{"formula": "Ir(acac)3/O3 thermal ALD of Ir on the Ir(100) substrate with an extra H2 step ending each cycle", "case": "doses: 10 Pa for 2 s then 100 Pa for 10 s then 100 Pa for 10 s, with 5 s purges, acac: acetylacetonate", "xc": "a mean-field microkinetic model on rev-vdW-DF2 (worse than guessing on published processes)", "remark": "this model missed its lab check; the model has no sink for the precursor's carbon, so any that stays limits growth; saturation is unsure, as dense layers rebuild the surface; self-limited growth", "net Ir gain per ALD cycle at a substrate temperature of 100 °C [atoms/nm²]": 0.81, "net Ir gain per ALD cycle at a substrate temperature of 200 °C [atoms/nm²]": 0.77, "net Ir gain per ALD cycle at a substrate temperature of 300 °C [atoms/nm²]": 0.59}